(11-20) facet of α-AlF3, reaction Al* + 3 F* + H2(g) → Al vacancy + AlHF2(g) + HF(g) at a top Al atom (originally bonded to 5 F), 1.39 nm² cell
functional: HSE06-D3(BJ)//r2SCAN+rVV10
remark: r2SCAN+rVV10 missed its lab check on which materials etch
overall reaction energy, normalized per atom removed: 5.35 eV

β-ZrF4(100), reaction Zr* + 4 F* + 2 PMe3(g) → Zr vacancy + ZrF4(PMe3)2(g) at a top Zr atom (originally bonded to 6 F), 1.54 nm² cell
functional: r2SCAN+rVV10
remark: not checked against measurements
overall reaction energy, normalized per atom removed: 1.79 eV

bulk Ir (Fm-3m), etch reaction Ir(s) + Hacac(g) → Ir(acac)(g) + 0.5 H2(g)
functional: RPBE//r2SCAN+rVV10
remark: only r2SCAN+rVV10 has a lab check's verdict
overall reaction energy, normalized per atom removed: 4.94 eV

bulk CoCl2 (R-3m), etch reaction CoCl2(s) + NMe3(g) → CoCl2(NMe3)(g)
functional: ωB97M-V//r2SCAN+rVV10
remark: only r2SCAN+rVV10 has a lab check's verdict
overall reaction energy, normalized per atom removed: 1.02 eV

CaF2(111) surface, reaction Ca* + 2 F* + HCl(g) → Ca vacancy + CaFCl(g) + HF(g) at a top Ca atom (originally bonded to 7 F), 1.52 nm² cell
functional: r2SCAN+rVV10
remark: this method missed its lab check on which materials etch
overall reaction energy, normalized per atom removed: 6.29 eV

solid SrF2 (Fm-3m), etch reaction SrF2(s) + CH4(g) → SrF(CH3)(g) + HF(g)
functional: HSE06-D3(BJ)//r2SCAN+rVV10
remark: only r2SCAN+rVV10 has a lab check's verdict
overall reaction energy, normalized per atom removed: 7.25 eV

solid MgCl2 (R-3m), etch reaction MgCl2(s) + CH3OH(g) → MgCl(OCH3)(g) + HCl(g)
functional: ωB97M-V//r2SCAN+rVV10
remark: only r2SCAN+rVV10 has a lab check's verdict
overall reaction energy, normalized per atom removed: 3.55 eV

bulk Al2O3 (R-3c), etch reaction 1/2 Al2O3(s) + 3 HCOOH(g) → Al(HCOO)3(g) + 1.5 H2O(g)
functional: r2SCAN+rVV10
overall reaction energy, normalized per atom removed: 0.70 eV

LaF3(0001) surface, reaction La* + 3 F* + 2 SiI4(g) → La vacancy + LaFI2(g) + 2 SiFI3(g) at a top La atom (originally bonded to 9 F), 1.33 nm² cell
functional: ωB97M-V//r2SCAN+rVV10
remark: r2SCAN+rVV10 missed its lab check on which materials etch
overall reaction energy, normalized per atom removed: 5.41 eV

solid ZnO (P63mc), etch reaction ZnO(s) + 2 H(Me2amd)(g) → Zn(Me2amd)2(g) + H2O(g) (Me2amd = N,N'-dimethylacetamidinate)
functional: r2SCAN+rVV10
overall reaction energy, normalized per atom removed: 1.37 eV

fluorinated m-ZrO2(-111), F areal density 18.0 × 10¹⁴ cm⁻², reaction Zr* + 4 F* + 4 HI(g) → Zr vacancy + ZrI4(g) + 4 HF(g) at a top Zr atom (originally bonded to already come out onto the surface, 6.4 Å from its site, and has 6 F), in a rebuilt form of the surface, 1.33 nm² cell
functional: HSE06-D3(BJ)//r2SCAN+rVV10
remark: r2SCAN+rVV10 missed its lab check on which materials etch; the surface has many rebuilt forms, and lower ones may exist; the surface is metastable, as it has a lower form
overall reaction energy, normalized per atom removed: 3.20 eV

amorphous HfO2 film surface carrying 6.7 fluorine atoms per nm², reaction Hf* + 4 F* + 3 CH4(g) → Hf vacancy + HfF(CH3)3(g) + 3 HF(g) at a top Hf atom (originally bonded to 5 F and 1 O), 1.19 nm² cell
functional: HSE06-D3(BJ)//r2SCAN+rVV10
remark: r2SCAN+rVV10 missed its lab check on which materials etch; one patch of a glass that a learned potential made; the surface is metastable, as it has a lower form
overall reaction energy, normalized per atom removed: 10.84 eV

solid GaF3 (R-3c), etch reaction GaF3(s) + 3 HCOOH(g) → Ga(HCOO)3(g) + 3 HF(g)
functional: RPBE//r2SCAN+rVV10
remark: only r2SCAN+rVV10 has a lab check's verdict
overall reaction energy, normalized per atom removed: 1.04 eV

InF3(01-12) surface, reaction In* + 3 F* + 2 CH4(g) → In vacancy + InF(CH3)2(g) + 2 HF(g) at a top In atom (originally bonded to 6 F), 1.17 nm² cell
functional: rev-vdW-DF2//r2SCAN+rVV10
remark: r2SCAN+rVV10 missed its lab check on which materials etch
overall reaction energy, normalized per atom removed: 5.50 eV

amorphous AlOF, reaction Al* + 3 F* + 3 Hhfac(g) → Al vacancy + Al(hfac)3(g) + 3 HF(g) at a top Al atom (originally bonded to 4 F and 2 O), in a rebuilt form of the surface, 1.39 nm² cell
functional: r2SCAN+rVV10
remark: this method missed its lab check on which materials etch; one site of one small amorphous model
overall reaction energy, normalized per atom removed: 4.03 eV

bulk YF3 (Pnma), etch reaction YF3(s) + 2 CH4(g) → YF(CH3)2(g) + 2 HF(g)
functional: rev-vdW-DF2//r2SCAN+rVV10
remark: only r2SCAN+rVV10 has a lab check's verdict
overall reaction energy, normalized per atom removed: 9.49 eV

solid NiO (Fm-3m), etch reaction NiO(s) + 2 Hhfac(g) → Ni(hfac)2(g) + H2O(g)
functional: rev-vdW-DF2//r2SCAN+rVV10
remark: only r2SCAN+rVV10 has a lab check's verdict; a structure isn't fully relaxed; another spin state is close in energy
overall reaction energy, normalized per atom removed: -0.57 eV

NiCl2(10-14) surface, reaction Ni* + 2 Cl* + CF3COOH(g) → Ni vacancy + NiCl(CF3COO)(g) + HCl(g) at a top Ni atom (originally bonded to 5 Cl), 1.44 nm² cell
functional: ωB97M-V//r2SCAN+rVV10
remark: r2SCAN+rVV10 missed its lab check on which materials etch
overall reaction energy, normalized per atom removed: 3.69 eV

solid LaCl3 (P63/m), etch reaction LaCl3(s) + PMe3(g) → LaCl3(PMe3)(g)
functional: HSE06-D3(BJ)//r2SCAN+rVV10
remark: only r2SCAN+rVV10 has a lab check's verdict
overall reaction energy, normalized per atom removed: 2.31 eV

HfF4(100) surface, reaction Hf* + 4 F* + CO(g) → Hf vacancy + HfF4(CO)(g) at a top Hf atom (originally bonded to 6 F), 1.52 nm² cell
functional: HSE06-D3(BJ)//r2SCAN+rVV10
remark: not checked against measurements
overall reaction energy, normalized per atom removed: 2.92 eV

solid MgF2 (P42/mnm), etch reaction MgF2(s) + 2 CO(g) → MgF2(CO)2(g)
functional: r2SCAN+rVV10
overall reaction energy, normalized per atom removed: 3.46 eV

CuCl2(001) surface, reaction Cu* + 2 Cl* + NMe3(g) → Cu vacancy + CuCl2(NMe3)(g) at a top Cu atom (originally bonded to 4 Cl), 1.67 nm² cell
functional: HSE06-D3(BJ)//r2SCAN+rVV10
remark: not checked against measurements; a lower magnetic state may exist; its electronic state is in doubt
overall reaction energy, normalized per atom removed: 2.18 eV

bixbyite-structure In2O3(111) fluorinated to 3.4 F per nm², reaction In* + 3 F* + PMe3(g) → In vacancy + InF3(PMe3)(g) at a top In atom (originally bonded to 3 O and 3 F), 1.78 nm² cell
functional: rev-vdW-DF2//r2SCAN+rVV10
remark: not checked against measurements
overall reaction energy, normalized per atom removed: 3.97 eV

bulk ZnCl2 (Pna21), etch reaction ZnCl2(s) + 2 CH3OH(g) → Zn(OCH3)2(g) + 2 HCl(g)
functional: ωB97M-V//r2SCAN+rVV10
remark: only r2SCAN+rVV10 has a lab check's verdict
overall reaction energy, normalized per atom removed: 3.74 eV